Simulation summary

Calculations on a Ga atom (bonded to 4 O at 1.82 to 1.87 Å) (the lower in coupling of 2 such) in low-density amorphous InGaZnO4 (5.53 g/cm³) (defect-free, quenched sample 8) with HSE06 on r2SCAN geometries (remark: such values missed their lab check; a learned potential made the glass) yield a ⁷¹Ga quadrupole coupling C_Q (eQV_zz/h) of -10.6 MHz.